When gaseous TiI4 (10 Pa in N2 carrier gas at 100 Pa) is calculated with r²SCAN-D4//PBE0-D3(BJ) (remark: not checked against measurements), the log10 of the monomeric fraction of all formula units in equilibrium at 100 °C is 0.0, the log10 of the monomeric fraction of all formula units in equilibrium at 200 °C is 0.0, the log10 of the monomeric fraction of all formula units in equilibrium at 300 °C is 0.0 and the log10 of the monomeric fraction of all formula units in equilibrium at 400 °C is 0.0.
We ran CCSD(T)//PBE0-D3(BJ) on gaseous TaCl5 (10 Pa in N2 carrier gas at 100 Pa) (remark: not checked against measurements) and found that its log10 of the monomeric fraction of all formula units in equilibrium at 100 °C is 0.0, its log10 of the monomeric fraction of all formula units in equilibrium at 200 °C is 0.0, its log10 of the monomeric fraction of all formula units in equilibrium at 300 °C is 0.0 and its log10 of the monomeric fraction of all formula units in equilibrium at 400 °C is 0.0.
When gaseous Ta(CH3O)5 (10 Pa in N2 carrier gas at 100 Pa) is calculated with ωB97M(2)//PBE0-D3(BJ) (remark: not checked against measurements), the log10 of the monomeric fraction of all formula units in equilibrium at 100 °C is -3.9, the log10 of the monomeric fraction of all formula units in equilibrium at 200 °C is -1.4, the log10 of the monomeric fraction of all formula units in equilibrium at 300 °C is -0.1 and the log10 of the monomeric fraction of all formula units in equilibrium at 400 °C is 0.0.
When gaseous HfCl4 (10 Pa in N2 carrier gas at 100 Pa) is calculated with ωB97M(2)//PBE0-D3(BJ) (remark: not checked against measurements), the log10 of the monomeric fraction of all formula units in equilibrium at 100 °C is 0.0, the log10 of the monomeric fraction of all formula units in equilibrium at 200 °C is 0.0, the log10 of the monomeric fraction of all formula units in equilibrium at 300 °C is 0.0 and the log10 of the monomeric fraction of all formula units in equilibrium at 400 °C is 0.0.
We ran ωB97M-V//PBE0-D3(BJ) on gaseous WOCl4 (10 Pa in 100 Pa of N2) (remark: not checked against measurements) and found that its log10 of the monomeric fraction of all formula units in equilibrium at 100 °C is 0.0, its log10 of the monomeric fraction of all formula units in equilibrium at 200 °C is 0.0, its log10 of the monomeric fraction of all formula units in equilibrium at 300 °C is 0.0 and its log10 of the monomeric fraction of all formula units in equilibrium at 400 °C is 0.0.
When gaseous MoO2Br2 (10 Pa in N2 carrier gas at 100 Pa) is calculated with ωB97M(2)//PBE0-D3(BJ) (remark: not checked against measurements), the log10 of the monomeric fraction of all formula units in equilibrium at 100 °C is 0.0, the log10 of the monomeric fraction of all formula units in equilibrium at 200 °C is 0.0, the log10 of the monomeric fraction of all formula units in equilibrium at 300 °C is 0.0 and the log10 of the monomeric fraction of all formula units in equilibrium at 400 °C is 0.0.